Computed values

Zr2O(PO4)2 in Cmce | DFT-r2SCAN | formation energy from the elements: -3.1 eV per atom
SrTaF7 in P21/m, monoclinic | DFT-r2SCAN | formation energy from the elements: -3.8 eV per atom
AlSbSe3 in Cmc21, orthorhombic | r2SCAN+rVV10 | formation energy from the elements: -0.6 eV per atom
NH4GaF3 in Fm-3m, cubic | r2SCAN+D4 | formation energy from the elements: -1.5 eV per atom
CuScTe2 in Fd-3m | DFT-HSE06 | formation energy from the elements: -0.8 eV per atom
ZrTe2Br5 in C2/m, monoclinic | r2SCAN+D4 | formation energy from the elements: -1.1 eV per atom
NaBeN in P-6m2 | r2SCAN+rVV10 | formation energy from the elements: -0.7 eV per atom
YMg2Ni in Cmcm, orthorhombic | DFT-r2SCAN | formation energy from the elements: -0.2 eV per atom